According to r2SCAN+rVV10, a surface Mg atom (bonded to 5 O, and to F of the adsorbate; 0.3 Å above the adsorbate-free surface's top heavy atom) beside reacted XeF2 (split into Xe (with no bond to the surface) and 2 × F (on Mg)) on bare (100) face of MgO (θ = 0.71 nm⁻²) (remark: other products may be lower) has a shortest bond length Mg-O of 2.09 Å, a longest bond length Mg-O of 2.39 Å and a bond length Mg-F (to the adsorbate) of 2.05 Å.